Computed values

[hybrid DFT (HSE06)] Sn on Si's site near the interface of SiO2 on Si0.75Ge0.25(001) strained to Si, z = 1.1 Å into a-SiO2 (z = 0 at interface 1), bonding neighbors: 4 O (remark: one site in one model; a metastable level; this method missed its lab check): ε(-1/-2) − E_VBM, Si0.75Ge0.25 = 0.62 eV, depth of the (-1/-2) level below the Si0.75Ge0.25 conduction band minimum = 0.29 eV, E(-1/-2) − EV, with EV of amorphous SiO2 = 4.44 eV, thermodynamic transition level (-1/-2), energy below the conduction band minimum of amorphous SiO2 = 3.04 eV